Computed values

We ran DFT-r2SCAN on SrBiO3 in P21/c and found that its bulk modulus is 122 GPa.